DFT results

crystal	symmetry	system	theory	remark	density of states within about 0.4 eV of the Fermi energy [states/eV per atom]
trigonal IrLaSr	P3m1	Y_La defect, on 1 of 9 sublattice sites	r2SCAN	-	0.506
monoclinic Al3Ru8Ti5	P2/m	neutral Ru_Ti defect (next to 1 Al, 8 Ru and 5 Ti), periodic cell with 32 atoms	optB88-vdW	-	0.524
trigonal TiHf2Se3Te3	P3m1	Bi_Te defect (site 1 of 3), on 1 of 12 sublattice sites	rMS-RPBEl	-	0.294
tetragonal Cu2Fe4ScZr5	I4/mmm	-	PBEsol	doubtful: the average over energy may be far from the value at the Fermi level itself, and can even change the other way	0.773